Computed values

Q: What does r2SCAN give for a free-standing wire, 0.6 nm across and running along [2-1-10], of tungsten monocarbide (P-6m2, No. 187) (8-atom W4C4 repeat unit, axial transport at 300 K) (remark: not checked against measurements)?
A: The ballistic conductance G_b with E_F shifted by -0.2 eV is 3.77 G₀, the ballistic conductance G_b with E_F shifted by -0.1 eV is 4.45 G₀, the ballistic conductance G_b with E_F shifted by +0.1 eV is 3.60 G₀ and the ballistic conductance G_b with E_F shifted by +0.2 eV is 2.26 G₀.

Q: What does PBEsol on rescaled r2SCAN geometries give for a free-standing 1.06 nm diameter [100] nanowire of Nb (Im-3m) (16 atoms per repeat, 300 K, current along the wire) (remark: not checked against measurements; the k-mesh may miscount a channel; run without spin, though it may be magnetic)?
A: The ballistic conductance G_b with E_F shifted by -0.2 eV is 11.3 G₀, the ballistic conductance G_b with E_F shifted by -0.1 eV is 11.1 G₀, the ballistic conductance G_b with E_F shifted by +0.1 eV is 13.1 G₀ and the ballistic conductance G_b with E_F shifted by +0.2 eV is 18.0 G₀.

Task: estimate the PBEsol + non-self-consistent spin-orbit coupling on rescaled r2SCAN geometries result for a free-standing wire, 0.98 nm across and running along [100], of elemental rhodium (Fm-3m, No. 225) (longitudinal transport at 300 K, 21 atoms per period) (remark: not checked against measurements; functionals differ widely on its moments).
Answer: ballistic conductance G_b with E_F shifted by -0.2 eV 9.85 G₀, ballistic conductance G_b with E_F shifted by -0.1 eV 9.99 G₀, ballistic conductance G_b with E_F shifted by +0.1 eV 8.29 G₀ and ballistic conductance G_b with E_F shifted by +0.2 eV 8.10 G₀

Q: What does PBEsol + non-self-consistent spin-orbit coupling on rescaled r2SCAN geometries give for a free-standing wire, 0.48 nm across and running along [100], of AlMo3 (Pm-3n, No. 223) (6-atom Al2Mo4 repeat unit, axial transport at 300 K) (remark: not checked against measurements)?
A: The ballistic conductance G_b with E_F shifted by -0.2 eV is 3.84 G₀, the ballistic conductance G_b with E_F shifted by -0.1 eV is 3.99 G₀, the ballistic conductance G_b with E_F shifted by +0.1 eV is 3.37 G₀ and the ballistic conductance G_b with E_F shifted by +0.2 eV is 2.85 G₀.

Q: What does r2SCAN give for a free-standing wire, 0.79 nm across and running along [110], of molybdenum (Im-3m, No. 229) (longitudinal transport at 300 K, 14 atoms per period) (remark: not checked against measurements; magnetic here, unlike the bulk, perhaps spuriously)?
A: The Sharvin conductance is 5.84 G₀, the conductance per unit cross-section in the ballistic limit is 0.919 ×10¹⁵ S/m², the (G_bal/A)/(G_bal/A)_bulk is 0.798, the conductivity relative to bulk at the same constant relaxation time is 0.390 and the majority-spin fraction of the ballistic conductance is 33 %.

Task: estimate the r2SCAN result for a free-standing wire, 0.45 nm across and running along [100], of titanium monoaluminide (P4/mmm, No. 123) (indices of the four-atom cell, 4 atoms per repeat, as Al2Ti2, 300 K, current along the wire) (remark: not checked against measurements; magnetic here, unlike the bulk, perhaps spuriously).
Answer: ballistic conductance G_b with E_F shifted by -0.2 eV 1.01 G₀, ballistic conductance G_b with E_F shifted by -0.1 eV 1.02 G₀, ballistic conductance G_b with E_F shifted by +0.1 eV 1.01 G₀ and ballistic conductance G_b with E_F shifted by +0.2 eV 1.06 G₀

Q: What does r2SCAN give for a free-standing wire, 0.46 nm across and running along [100], of nickel monoaluminide (Pm-3m, No. 221) (4-atom Al2Ni2 repeat unit, axial transport at 300 K) (remark: not checked against measurements; the relaxation wasn't fully converged; magnetic here, unlike the bulk, perhaps spuriously; its moments gain little, and may vanish with more k-points)?
A: The ballistic conductance G_b with E_F shifted by -0.2 eV is 2.87 G₀, the ballistic conductance G_b with E_F shifted by -0.1 eV is 3.42 G₀, the ballistic conductance G_b with E_F shifted by +0.1 eV is 4.26 G₀ and the ballistic conductance G_b with E_F shifted by +0.2 eV is 4.06 G₀.

Task: estimate the r2SCAN result for a free-standing 0.93 nm diameter [110] nanowire of NbP (I41md) (20 atoms per repeat, as Nb10P10, 300 K, current along the wire) (remark: not checked against measurements; partly reconstructed from the ideal cut; magnetic here, unlike the bulk, perhaps spuriously; functionals differ widely on its moments; another spin state competes; the k-mesh may miscount a channel).
Answer: Sharvin conductance 4.30 G₀, conductance per unit cross-section in the ballistic limit 0.491 ×10¹⁵ S/m², (G_bal/A)/(G_bal/A)_bulk 7.43, conductivity relative to bulk at the same constant relaxation time 4.14 and majority-spin fraction of the ballistic conductance 59 %